Compound & Symmetry & Theory & λ$_{dip}$ (reflectance) [nm] & Reflectance R(λ$_{dip}$) [%] \\
\hline
YScNiZn & F-43m & r2SCAN & 580 & 39 \\
AlLa$_{5}$Se$_{4}$ & I4/m, #87 & r2SCAN+rVV10 & 400 & 19 \\